Calculated properties

Crystal  Symmetry  System  Functional  Remark  Energy relative to the ferromagnetically initialized configuration [meV per V atom]
tetragonal ClCs2F5NaV  I4mm, tetragonal  NSP calculation  PBEsol  -  1033
Ba3V2O7  I4/mmm  spins alternating (110) planes  PBEsol  doubtful: a label or description may not fit the structure that was computed  -0.23